First-principles data

compound, symmetry, case, functional, result
MnReCl6, R3, -, r2SCAN, magnetization μ_0M (r2SCAN) 0.00 T
Bi1 S3 Tl3, R3m, -, DD-RSH-CAM with spin-orbit coupling, theoretical band gap E_g 1.33 eV
Mo3 O8 Sn2, R3m, -, r²SCAN+rVV10, bulk modulus B 52 GPa
Bi1 Ca2 F7, Imm2, compare: mixture, PBE against the same mixture, formation energy from competing phases (GGA-PBE) 75 meV atom⁻¹
Cs1 Ga1 H1 O10 P3, P2/c, -, G₀W₀@r²SCAN, offset of the lowest direct bandgap above the fundamental bandgap in one-shot GW before excitonic corrections 0.00 eV
B2 Mn1 O6 V1, R-3, -, r²SCAN+U, max. atomic moment 4.25 μ_B; saturation magnetization 0.00 T; energy of the lowest non-ferromagnetic order relative to the ferromagnetic state -3 meV per magnetic atom
As3 La2 P1 Rh4, P-4m2, -, r2SCAN, atomic volume 18.2 Å^3/atom
Co3 Ni3 S8, R-3m, -, r2SCAN, density 4.76 g/cm^3; E_compound − E_competing phases 41 meV atom⁻¹; cohesive energy (E_coh) 4.19 eV atom⁻¹; Fermi-level density of states 0.38 per eV per atom